First-principles data

Within DFT (r2SCAN), Ca migration by the vacancy mechanism in zinc-blende InP in F-43m (path: the lowest for long-range travel, on In's site, paired with a vacancy of In, charge -4) (remark: the pair may not be bound; a rival form or path lies close; this method missed its lab check) is found to have a migration barrier at a hydrostatic volumetric strain of -1.5% of 1.685 eV, a migration barrier at a hydrostatic volumetric strain of +1.5% of 1.743 eV, a diffusion barrier with -2% equibiaxial strain applied in the (001) plane (most favourable orientation) of 1.554 eV, a diffusion barrier with +2% equibiaxial strain applied in the (001) plane (most favourable orientation) of 1.632 eV, a lowest migration barrier over all orientations with uniaxial stress along [110] giving -1% strain of 1.643 eV and a lowest migration barrier over all orientations with uniaxial stress along [110] giving +1% strain of 1.699 eV. Within r²SCAN+rVV10//rev-vdW-DF2, CH3OH adsorbed on the Rh(211) surface with 1.7 preadsorbed acetylacetonate ligands per nm² (1.78 nm² cell, acac: acetylacetonate) (remark: the same calculation in rev-vdW-DF2 missed its lab check on clean surfaces; the slab's lower magnetic state isn't used) is found to have an energy of adsorption (negative = exothermic) of -1.22 eV. O atoms dispersed at random in the lattice interstices of Co (cobalt metal) in No. 194 (3.1 for every 100 sites of the host lattice, starting from ferromagnetic order) was studied in DFT-PBEsol, where its average local moment magnitude equals 1.54 μ_B and its maximum absolute atomic magnetic moment equals 1.68 μ_B. solid Ru(C15H19)2 (C15H19 has SMILES CC(C)c1c[c-](C(C)C)c2ccccc12) (molecular solid in P21/c, primitive cell of 4 formula units, assumed to pack like the corresponding iron compound) was studied in rev-vdW-DF2 (remark: this method missed its lab check on differences between like compounds; this functional's sublimation energies depend on the pseudopotentials), where its static sublimation energy without vibrational contributions equals 147.7 kJ/mol, its approximate solid-to-gas enthalpy change at 298 K (static energy change − 2RT) equals 142.8 kJ/mol, its crystal dissociation energy into unrelaxed monomers equals 155.2 kJ/mol and its ΔE_intra (crystal conformation → relaxed gas-phase conformation) equals -7.5 kJ/mol. The band of the In-O stretch of O bonded to Hf and In (one mode per cell) at the reacting site after the step Hf-O-H* + InMe3 → Hf-O-InMe2* + CH4 (earlier: HfCl4 binds at O-H and loses Cl as HCl, then H2O replaces the grafted group's Cl with OH, releasing HCl (three times)) on (101) surface of α-cristobalite SiO2 with 4.9 Q³ silanols/nm² (cell area 1.6 nm²) was studied in r²SCAN+rVV10 (remark: the product may have lower forms; less sure, as it couples to atoms that were held), where its portion of the band attributable to the stated motion equals 66 %. In diffusing by the vacancy mechanism in VN (vanadium(III) nitride) in No. 187 (on the V sublattice, in a pair with one V vacancy) was studied in PBEsol on r²SCAN geometries (remark: not checked against measurements; a structure wasn't relaxed in its final electronic state; activation energies built on it missed their lab check), where its activation energy for migration within the (001) plane equals 2.76 eV, its upper limit on the migration energy for diffusion in all three dimensions equals 3.01 eV and its highest transition-state energy among the impurity hops, referenced to the ground-state impurity–vacancy complex equals 1.48 eV. A Ru interstitial defect in rock-salt lead monoselenide in No. 225 was studied in r²SCAN+rVV10 with HSE06 band edges (remark: a lower state may be missing; a charge may not be stable; this method missed its lab check on levels), where its no-phonon line energy for electron trapping by the defect in charge state +2 equals 0.52 eV, its relaxation energy for electron capture in charge state +2 equals 0.29 eV, its average vibrational quantum for electron capture by a centre of charge +2 equals 14 meV, its lower limit on the Huang–Rhys factor for electron capture by a center of charge +2 equals 20.3 and its classical ΔEb for nonradiative electron capture at charge +2 equals 0.05 eV. the aqueous cleavage of the Si-N bond of Si(NH2)2F-NHSiH3 (a cluster model of silicon nitride) by water (helped by H3PO4) (3 further explicit waters, etchant at 1 mol/L, associative path) was studied in r²SCAN-D4/SMD//B3LYP-D4 (remark: this method missed its lab check; the change with temperature is unreliable; probably overstates the barrier, as another protonated group would leave first; another of the molecules may react from a side branch more easily; ωB97M-V's Si-N barriers are far below those from measured etch rates), where its log10 k (Eyring, per bond, k in s⁻¹, 80 °C, 1 M etchant) equals 3.4 and its log10 k (Eyring, per bond, k in s⁻¹, 160 °C, 1 M etchant) equals 5.2. Within HSE06 ΔSCF on r²SCAN+rVV10 geometries, a C atom (in a molecule with no bond to the surface; bonded to 3 H and N; one of 4 alike) of intact adsorbed Mo(NtBu)2(NMe2)2 on hydroxyl-covered (0001) face of alpha-Al2O3 bearing 15.3 bridged OH groups per square nanometre (coverage 0.73 × 10¹⁴ cm⁻²) (remark: its lab check passed, but had no case like this) is found to have a C 1s BE (vs. E_vac of the adsorbate-free surface, one-point calibration to experiment) of 289.91 eV. [TeO(OH)2(H2O)](aq) + C4H6O6 ⇌ [Te(C4H4O6)(OH)2](aq) + 2 H2O (ligand, in any protonation state: L-tartrate) was studied in ωB97M-V/SMD//B3LYP-D4 with no outer waters (remark: not checked against measurements, and ωB97M-V/SMD's mean absolute error on binding constants is 9.3 log units), where its log10(Keq) at T = 25 °C equals 6.5 and its standard free energy of reaction (ΔG°_r, 25 °C) equals -37.3 kJ/mol. An O atom (in CO; bonded to C) of reacted CO (inserted into a surface Ge-Si bond) on Si0.5Ge0.5(100) slab with one Si-bound OH and one Ge-bound H per dimer, alternating between the two sides of the row (coverage 0.82 × 10¹⁴ cm⁻²) was studied in r²SCAN ΔSCF on r²SCAN+rVV10 geometries (remark: one random arrangement of the alloy; other products may be lower; less sure, as electrons probably drifted into a level that the hole pulls down), where its O 1s BE (vs. E_vac of the adsorbate-free surface, one-point calibration to experiment) equals 535.39 eV. Substitutional Bi next to substitutional C in diamond-cubic germanium in No. 227 (total magnetic moment 1 μB for q = 0 and 0 μB for q = -1) was studied in hybrid DFT (HSE06) (remark: such values missed their lab check), where its FWHM at 0 K of the luminescence from hole capture by a centre of charge -1 equals 0.13 eV.